Compound	Symmetry	System	Functional	Remark	Result
MgMo₂O₇	P2₁/c	Agᵢ defect	the study of a defect (r2SCAN, against HSE06's band edges)	-	ΔHf of the defect at EF = E_VBM + Eg/2 in its most favorable growth limit 0.19 eV; midgap interstitial formation energy E_form relative to the elemental phase 0.19 eV
Ag16Ga7B8AsS32	I-4	-	r2SCANh	-	enthalpy of formation -0.46 eV atom⁻¹
Tb₂(CN₂)₃	R3̄c	-	HSE06	4f levels left out	calculated E_gap 5.15 eV
BaIn₂O₄	P2₁/c	Cu_Ba defect	the study of a defect in DD-RSH-CAM (with r2SCAN's lattice and size correction)	-	donor level below the CBM (DD-RSH-CAM) 2.45 eV; deepest defect level from the nearest band edge (DD-RSH-CAM) 1.47 eV
Ca₃MoO₆	R3̄	-	r2SCAN	-	low-frequency dielectric constant 15.7
In3Sn	C2/m	-	r2SCAN+rVV10	-	ρ 7.39 g/cm^3; cohesive energy 2.81 eV atom⁻¹; density of states at the Fermi level 0.45 per eV per atom
Ag3Sn2Si3P6	I-43m	-	r2SCAN	-	bulk modulus B0 76 GPa
Y₃NiZn₃Ge₂	P6̄2m	-	r2SCAN	-	bulk modulus B0 89 GPa
Zr₅CN₄	R3̄m	-	r2SCAN	-	bulk modulus B0 255 GPa
eta-carbide-type Ti₄Ni₂O	-	(100) face	PET-MAD, on structures that it relaxed and DFT didn't	on the TiO side of (100), with the saddle 3.98 eV below the gas	dissociative adsorption barrier of gas-phase CO (MLIP, on MLIP-relaxed structures) 0.00 eV
LaPm₂Si₄	Immm	(110) face	r2SCAN	-	workfunction 3.39 eV
Ba₄Lu₆O₁₃	Iba2	-	HSE06 with spin-orbit coupling where it matters, at 300 K	-	density of states effective mass for electrons mde with the HSE06 hybrid functional 0.49 m0
CaPtCu₄	P6̄m2	V_Ca[0] defect	r2SCAN	-	total magnetic moment difference (cell with one vacancy minus perfect cell) 0.00 Bohr magnetons
Cd₁₆ReSi₁₅N₃₂	P1	-	r2SCAN	-	cell volume per atom 12.1 A^3/atom
Ti₃B₂	P4/mbm	-	r2SCAN	-	bulk modulus B0 178 GPa
Ti4C3O	R-3m	element: C	r2SCAN	-	mean screening shift of the C 1s core level -1.27 eV
Sr2InF7	P21/c	(130) surface	r2SCAN	-	γ_surf 0.53 J m-2
MgZr2Cu	P4/mmm	-	r2SCAN	-	enthalpy of formation 0.00 eV atom⁻¹
Sn₂As₂Te₅	P3̄m1	-	r2SCAN+rVV10	-	ρ 6.42 g/cm^3; energy above the convex hull of competing phases 34 meV/atom; cohesive energy 2.94 eV atom⁻¹
Cd4Te3S	Pmm2	-	r2SCAN+rVV10	-	modulus of rigidity 14 GPa; modulus of elasticity 38 GPa
Ti₂NbAl	Cmcm	-	RPBE	−2.85 eV and −2.53 eV on other faces	RPBE-calculated nitrogen adsorption energy ΔE_N* -2.51 eV
LuScO3	Ibca	(111) surface	r2SCAN+rVV10	-	semi-local DFT ionization potential (IP) 6.20 eV; χ (semilocal DFT) 1.87 eV
SrV4O10	P-1	(001) surface	HSE06, as a correction to r2SCAN+rVV10	-	ionization potential from the HSE06 hybrid functional 6.45 eV; E_vac − E_CBM (HSE06, most stable face) 4.44 eV
Sb₂AsSe	Cm	-	r2SCAN+D4	-	enthalpy of formation 0.00 eV atom⁻¹